Computed values

## TiNbO4 (1 0 0) surface (space group I-4m2), 7.8 Å thick film
PBE results
mean nearest-neighbour distance: 1.888 angstrom
slab thickness between the outermost nuclei: 6.207 angstrom
minimum distance between any two atoms: 1.793 angstrom

## Y2Sc2InN5 (1 1 0) surface (space group I4/mmm), 4.8 Å thick film
PBE results
mean nearest-neighbour distance: 2.207 angstrom
slab thickness between the outermost nuclei: 2.458 angstrom
minimum distance between any two atoms: 2.100 angstrom

## RhPt (space group R-3m), (11-20) surface, 9.5 Å film
PBEsol results
mean nearest-neighbour distance: 2.645 angstrom
slab thickness between the outermost nuclei: 8.030 angstrom
minimum distance between any two atoms: 2.609 angstrom

## hexagonal WO3 (11-20) surface (space group P6/mmm), 12.4 Å thick film
PBE results
mean nearest-neighbour distance: 1.820 angstrom
slab thickness between the outermost nuclei: 11.44 angstrom
minimum distance between any two atoms: 1.700 angstrom